Relaxed structures from a DFT study of the aqueous equilibrium [Zr(OH)4(H2O)2] + C6H9N3O2 ⇌ [Zr(C6H8N3O2)(OH)3(H2O)] + 2 H2O; ligand, in any protonation state: L-histidinate

They can include metastable forms and fragments. Learned potentials proposed many of the starting structures.

A dissolved species (6 C, 11 H, 3 N, 5 O and 1 Zr atoms, singlet), relaxed in B3LYP-D4 in a continuum of water:
26
pbc="F F F"
Zr 0.063 -1.921 0.298
N -0.671 -0.218 1.79
C -1.462 0.806 1.078
C -0.541 1.898 0.519
C 0.46 1.439 -0.503
C 1.164 2.223 -1.387
N 1.995 1.369 -2.076
C 1.788 0.12 -1.625
N 0.862 0.12 -0.669
C -2.254 0.125 -0.049
O -1.8 -1.02 -0.431
O -3.233 0.69 -0.547
H 0.081 0.221 2.327
H -1.261 -0.698 2.476
H -2.183 1.289 1.754
H -1.162 2.695 0.086
H -0.014 2.35 1.378
H 1.144 3.293 -1.572
H 2.308 -0.754 -2.01
O 0.52 -2.792 -1.447
O -1.003 -3.339 1.253
O 1.739 -2.034 1.378
H 2.216 -1.453 1.985
H 0.54 -2.505 -2.369
H -1.945 -3.539 1.171
H 2.652 1.632 -2.809

A dissolved species (6 C, 13 H, 3 N, 6 O and 1 Zr atoms, singlet), relaxed in B3LYP-D4 in a continuum of water:
29
pbc="F F F"
Zr 1.016 0.926 1.446
N -0.627 1.772 -0.095
C -1.196 1.089 -1.281
C -0.099 0.309 -2.029
C 0.334 -0.924 -1.307
C 0.315 -2.228 -1.738
N 0.77 -2.987 -0.682
C 1.043 -2.164 0.347
N 0.79 -0.904 0.004
C -2.39 0.177 -0.929
O -2.666 -0.037 0.292
O -3.027 -0.296 -1.897
H -0.123 2.598 -0.433
H -1.394 2.151 0.468
H -1.594 1.849 -1.972
H -0.473 0.026 -3.021
H 0.755 0.99 -2.186
H 0.021 -2.667 -2.688
H 1.415 -2.503 1.31
O 0.698 2.686 2.328
O 1.863 -0.193 2.867
O 2.561 1.444 0.283
O -0.955 0.059 2.193
H 0.884 -3.999 -0.673
H 0.168 3.487 2.227
H 1.503 -0.803 3.525
H 2.985 0.951 -0.432
H -0.91 -0.815 2.609
H -1.666 0.006 1.463

A dissolved species (6 C, 13 H, 3 N, 6 O and 1 Zr atoms, singlet), relaxed in B3LYP-D4 in a continuum of water:
29
pbc="F F F"
Zr 1.448 1.57 -0.044
N -1.969 0.12 -1.157
C -2.231 0.258 0.306
C -1.54 -0.855 1.132
C -0.28 -1.457 0.587
C -0.085 -2.799 0.345
N 1.217 -2.926 -0.077
C 1.773 -1.698 -0.094
N 0.897 -0.78 0.3
C -1.809 1.655 0.792
O -0.575 1.96 0.651
O -2.652 2.384 1.327
H -2.657 0.662 -1.693
H -2.065 -0.858 -1.456
H -3.314 0.172 0.449
H -2.256 -1.679 1.244
H -1.365 -0.457 2.144
H -0.752 -3.65 0.451
H 2.797 -1.508 -0.403
O 3.165 1.017 -0.958
O 1.729 3.576 -0.23
O 0.376 1.127 -1.836
O 2.139 1.373 1.868
H -0.981 0.48 -1.459
H 1.687 -3.793 -0.33
H 3.277 0.726 -1.872
H 1.106 4.242 0.09
H 0.822 0.565 -2.486
H 2.097 0.571 2.405

A dissolved species (6 C, 11 H, 3 N, 5 O and 1 Zr atoms, singlet), relaxed in B3LYP-D4 in a continuum of water:
26
pbc="F F F"
Zr 1.195 -1.207 0.935
N -0.062 0.611 1.831
C -1.413 0.662 1.236
C -1.398 1.479 -0.063
C -0.557 0.912 -1.171
C -0.632 1.204 -2.512
N 0.376 0.487 -3.117
C 1.023 -0.216 -2.171
N 0.486 0.016 -0.975
C -1.893 -0.775 0.975
O -0.962 -1.66 0.881
O -3.099 -1.009 0.837
H 0.401 1.519 1.739
H -0.135 0.434 2.836
H -2.128 1.139 1.922
H -2.431 1.597 -0.419
H -1.042 2.492 0.193
H -1.3 1.854 -3.071
H 1.857 -0.882 -2.377
O 1.444 -1.859 2.808
O 1.571 -2.828 -0.183
O 2.865 -0.096 0.781
H 1.192 -1.594 3.701
H 0.997 -3.409 -0.7
H 3.052 0.651 0.197
H 0.594 0.477 -4.112

A dissolved species with 12 outer waters (6 C, 35 H, 3 N, 17 O and 1 Zr atoms, singlet), relaxed in B3LYP-D4 in a continuum of water:
62
pbc="F F F"
Zr -0.42 -0.509 0.282
N -0.499 1.262 1.869
C -0.981 2.513 1.263
C 0.187 3.304 0.658
C 0.905 2.624 -0.473
C 1.711 3.216 -1.416
N 2.162 2.198 -2.226
C 1.636 1.042 -1.785
N 0.869 1.256 -0.719
C -2.025 2.174 0.192
O -1.964 0.972 -0.27
O -2.83 3.031 -0.195
H 0.419 1.404 2.304
H -1.136 0.98 2.63
H -1.469 3.157 2.011
H -0.183 4.279 0.312
H 0.894 3.513 1.478
H 1.99 4.254 -1.573
H 1.825 0.082 -2.255
O -0.299 -1.405 -1.509
O -1.869 -1.607 1.162
O 1.164 -1.117 1.352
H 1.635 -0.514 1.97
H -0.787 -1.184 -2.335
H -2.78 -1.707 0.802
H 2.781 2.297 -3.028
O 3.377 -1.518 -0.189
H 3.009 -1.736 -1.081
H 2.563 -1.425 0.371
O 4.17 -4.094 0.336
H 3.926 -3.139 0.229
H 3.865 -4.334 1.225
O 2.079 -2.369 -2.469
H 1.189 -2.098 -2.129
H 2.163 -3.328 -2.264
O -4.868 2.527 -2.002
H -4.691 3.055 -2.794
H -4.123 2.732 -1.386
O 4.213 0.995 0.578
H 3.987 1.677 -0.072
H 3.954 0.136 0.161
O 2.584 -5.02 -1.723
H 3.131 -4.78 -0.935
H 1.809 -5.477 -1.363
O -3.787 -0.037 -1.996
H -4.344 0.754 -2.175
H -3.104 0.333 -1.382
O -4.403 -1.868 -0.011
H -5.114 -1.522 0.55
H -4.319 -1.214 -0.746
O -1.823 -0.802 -3.755
H -2.601 -0.481 -3.236
H -1.497 -0.021 -4.227
O -2.328 0.579 4.146
H -2.118 -0.388 4.13
H -1.943 0.905 4.973
O 2.457 0.945 2.69
H 3.131 1.04 1.971
H 2.964 0.837 3.508
O -1.784 -2.091 3.781
H -1.792 -1.97 2.789
H -0.868 -2.321 3.998

A dissolved species with 12 outer waters (6 C, 35 H, 3 N, 17 O and 1 Zr atoms, singlet), relaxed in B3LYP-D4 in a continuum of water:
62
pbc="F F F"
Zr -0.454 -1.235 -0.508
N -1.58 0.651 0.377
C -1.711 1.719 -0.63
C -0.484 2.641 -0.606
C 0.812 1.975 -0.969
C 1.986 2.578 -1.356
N 2.892 1.56 -1.552
C 2.276 0.391 -1.3
N 1.013 0.602 -0.942
C -1.869 1.073 -2.011
O -1.543 -0.16 -2.099
O -2.253 1.753 -2.982
H -1.141 1.015 1.235
H -2.507 0.305 0.651
H -2.601 2.339 -0.442
H -0.66 3.484 -1.288
H -0.415 3.069 0.408
H 2.243 3.623 -1.506
H 2.761 -0.578 -1.385
O 0.555 -2.23 -1.94
O -2.034 -2.388 -0.045
O 0.611 -1.405 1.211
H 1.164 -0.679 1.568
H 0.69 -1.827 -2.831
H -2.851 -2.029 0.367
H 3.86 1.666 -1.848
O -4.004 -0.989 1.357
H -4.958 -1.157 1.36
H -3.682 -1.243 2.263
O -1.472 0.273 4.907
H -2.027 0.928 5.356
H -0.998 0.777 4.2
O 2.336 0.618 2.229
H 3.033 -0.059 2.439
H 2.69 1.133 1.489
O -0.171 1.569 2.875
H 0.75 1.253 2.728
H -0.1 2.528 2.986
O -2.912 -1.766 3.715
H -2.42 -1.026 4.143
H -2.212 -2.354 3.345
O 4.107 -1.389 2.691
H 3.679 -2.101 2.144
H 4.972 -1.236 2.282
O -1.124 0.575 -5.232
H -1.577 1.02 -4.476
H -0.851 1.294 -5.822
O 2.665 -3.225 1.292
H 1.863 -2.647 1.273
H 2.889 -3.323 0.337
O -0.999 -3.344 2.432
H -1.477 -3.29 1.576
H -0.287 -2.686 2.273
O -2.999 4.407 -2.76
H -2.717 3.463 -2.797
H -2.415 4.806 -2.099
O 2.965 -3.378 -1.467
H 3.625 -2.758 -1.809
H 2.087 -2.949 -1.657
O 1.011 -0.943 -4.359
H 0.255 -0.376 -4.653
H 1.717 -0.317 -4.139

A dissolved species with 12 outer waters (6 C, 37 H, 3 N, 18 O and 1 Zr atoms, singlet), relaxed in B3LYP-D4 in a continuum of water:
65
pbc="F F F"
Zr -0.054 -0.922 0.377
N -0.828 0.658 1.962
C -1.794 1.613 1.389
C -1.059 2.824 0.797
C -0.084 2.494 -0.298
C 0.448 3.35 -1.236
N 1.361 2.613 -1.956
C 1.358 1.361 -1.473
N 0.491 1.242 -0.47
C -2.611 0.922 0.296
O -2.051 -0.09 -0.258
O -3.718 1.385 -0.028
H -0.033 1.171 2.354
H -1.241 0.155 2.756
H -2.49 1.981 2.157
H -1.798 3.547 0.423
H -0.529 3.322 1.626
H 0.261 4.402 -1.433
H 1.971 0.564 -1.882
O 0.085 -1.385 -1.634
O -1.32 -2.215 1.352
O 1.712 -0.654 1.377
H 1.926 0.233 1.729
H -0.262 -0.763 -2.302
H -2.236 -1.934 1.483
H 1.9 2.889 -2.791
O 1.045 -3.012 0.383
H 1.992 -2.928 0.193
H 0.678 -3.594 -0.33
O -0.476 -3.072 3.784
H -0.786 -2.828 2.874
H 0.479 -2.843 3.773
O 1.52 0.23 5.036
H 1.842 -0.622 4.647
H 1.967 0.319 5.89
O -3.093 -0.944 -2.694
H -2.739 -0.757 -1.795
H -3.925 -0.42 -2.707
O -0.976 0.419 -3.697
H -1.035 1.29 -3.275
H -1.82 -0.044 -3.455
O 1.622 0.012 -4.715
H 0.698 0.117 -4.402
H 2.018 -0.624 -4.076
O -0.234 -4.052 -1.786
H -0.21 -3.069 -1.93
H 0.331 -4.425 -2.478
O 2.12 -2.016 3.618
H 2.979 -2.464 3.611
H 2.024 -1.572 2.724
O 2.49 -1.847 -2.784
H 3.183 -1.49 -2.209
H 1.644 -1.714 -2.279
O 1.922 1.78 2.805
H 2.64 2.427 2.845
H 1.89 1.352 3.693
O 2.692 2.54 -4.467
H 3.658 2.473 -4.48
H 2.366 1.61 -4.577
O -5.269 0.723 -2.183
H -5.326 1.521 -2.73
H -4.718 0.986 -1.403
O -1.226 -0.557 4.795
H -0.335 -0.19 4.966
H -1.037 -1.477 4.498

A dissolved species with 12 outer waters (6 C, 37 H, 3 N, 18 O and 1 Zr atoms, singlet), relaxed in B3LYP-D4 in a continuum of water:
65
pbc="F F F"
Zr -0.488 -0.764 0.47
N -1.128 0.758 2.189
C -2.018 1.821 1.688
C -1.204 3.021 1.188
C -0.269 2.712 0.054
C 0.372 3.604 -0.777
N 1.162 2.851 -1.614
C 0.987 1.557 -1.298
N 0.125 1.429 -0.293
C -2.879 1.255 0.555
O -2.452 0.186 0.002
O -3.907 1.863 0.197
H -0.312 1.171 2.653
H -1.624 0.207 2.896
H -2.692 2.178 2.481
H -1.897 3.82 0.888
H -0.633 3.413 2.047
H 0.331 4.688 -0.831
H 1.486 0.743 -1.816
O -0.566 -1.127 -1.56
O -1.628 -2.02 1.607
O 1.359 -0.549 1.382
H 1.571 0.307 1.812
H -1.035 -0.487 -2.142
H -1.842 -2.916 1.266
H 1.775 3.168 -2.384
O 0.649 -2.83 0.205
H 1.579 -2.682 -0.072
H 0.234 -3.378 -0.497
O 1.86 -1.533 -2.752
H 2.452 -1.581 -1.974
H 0.962 -1.402 -2.351
O -1.783 0.725 -3.249
H -2.713 0.944 -2.992
H -1.842 0.418 -4.165
O 2.437 0.072 5.047
H 2.306 -0.775 4.547
H 3.373 0.078 5.296
O 1.708 1.716 2.973
H 2.051 1.228 3.761
H 2.35 2.418 2.792
O -2.329 -4.525 0.467
H -1.831 -5.259 0.859
H -1.894 -4.363 -0.4
O 1.876 -2.118 3.499
H 2.638 -2.674 3.278
H 1.676 -1.607 2.666
O -1.008 -3.731 -1.834
H -0.927 -2.738 -1.906
H -0.692 -4.104 -2.669
O 2.438 0.46 -4.515
H 2.25 -0.247 -3.843
H 3.1 0.074 -5.109
O 3.152 -1.655 -0.247
H 3.935 -1.991 0.211
H 2.63 -1.13 0.423
O -4.351 1.319 -2.446
H -4.259 1.515 -1.478
H -4.69 2.137 -2.837
O -3.051 -1.222 3.704
H -2.662 -1.636 4.488
H -2.548 -1.611 2.933
O 2.925 3.071 -3.816
H 2.633 3.6 -4.574
H 2.774 2.131 -4.086
